Calculated properties

Formula, Space group, Case, Functional, Remark, Ballistic conductance per unit width [G₀/nm], Area-normalized ballistic conductance [×10¹⁵ S/m²], Sharvin conductance per unit area relative to the bulk value, (σ/τ)/(σ/τ)_bulk at equal constant τ
copper dialuminide, #140, "free-standing 3.11 nm thick (110) film, 29 atomic planes, both surfaces truncated at the Al plane 1.35 Å above the next Al plane, current in the [001] direction at 300 K", PBEsol on rescaled r2SCAN geometries, not checked against measurements, 36.4, 0.905, 0.792, 0.657